[derived from the RPA on the spins' coupling (on r2SCAN+U's orbitals)] ilmenite-type NiMnO3 in R-3: absolute difference in energy between parallel spins and the best other order by the RPA = 95 meV per magnetic atom